DFT results

TaS2, 2D sheet, isotropic in-plane strain of +1% by DFT-PBEsol -> workfunction 5.99 eV
ZrVSe3Te, 2D sheet by DFT-HSE06 (remark: doubtful: this k-mesh is coarse for a metal) -> workfunction 5.58 eV
GeSb2Se4, 2D sheet by DFT (LDA) (remark: doubtful) -> workfunction 5.83 eV
Fe2STe, 2D sheet, in-plane uniaxial ε = +4.8%, ⊥ shortest lattice translation, other dimensions kept constant by MS2 (remark: doubtful) -> workfunction 4.45 eV
GeSb2S4, 2D sheet, in-plane uniaxial ε = +2.4%, ⊥ shortest lattice translation, other dimensions kept constant by DFT (LDA) (remark: doubtful) -> workfunction 5.43 eV
MoSnS4, 2D sheet by DFT-r2SCAN -> workfunction 5.94 eV
H2FeO2, 2D sheet, isotropic in-plane strain of -1% by r²SCAN+rVV10 -> workfunction 1.34 eV
VPbPCl, 2D sheet, at the lattice parameters of TaPbPCl by DFT-PBE (remark: doubtful) -> workfunction 3.91 eV
WMo3Se12, sheet by DFT-HSE06 (remark: doubtful: this k-mesh is coarse for a metal) -> workfunction 5.14 eV
HfTe2, sheet by DFT (LDA) -> workfunction 4.98 eV
HgGaSSe, sheet by BLYP (remark: doubtful) -> workfunction 5.07 eV
ZrTiSe2Te2, 2D sheet, isotropic in-plane strain of +1.5% by DFT-r2SCAN -> workfunction 5.01 eV
TiZrNTe2, 2D sheet, isotropic in-plane strain of +1.5% by DFT-PBE (remark: doubtful) -> workfunction 4.48 eV
WZrS4, sheet, -1% uniaxial strain in its plane, at right angles to a shortest lattice vector by DFT-PBE -> workfunction 6.05 eV
SnIn2Te4, 2D sheet by DFT-PBE -> workfunction 5.00 eV
NbSe2, 2D sheet, in-plane uniaxial ε = +1.5%, ⊥ shortest lattice translation by DFT-r2SCAN -> workfunction 5.69 eV
MoReTe4, 2D sheet by BLYP -> workfunction 4.11 eV
NiFePBr, 2D sheet, in-plane uniaxial ε = +1.6%, ⊥ shortest lattice translation by DFT (LDA) (remark: doubtful) -> workfunction 4.86 eV
NbS2, 2D sheet, in-plane uniaxial ε = +3%, ⊥ shortest lattice translation by DFT-PBEsol -> workfunction 6.11 eV
CuSnO2, 2D sheet by DFT (LDA) (remark: doubtful) -> workfunction 5.46 eV
Ge2CrWTe6, 2D sheet by DFT-PBEsol -> workfunction 4.56 eV
Zr4SSeTe6, sheet by r²SCAN+D3(BJ) -> workfunction 4.96 eV
SnPtS2Te2, 2D sheet by DFT (LDA) (remark: doubtful) -> workfunction 4.48 eV
HfSeTe, 2D sheet, isotropic in-plane strain of -1% by DFT-PBEsol -> workfunction 4.82 eV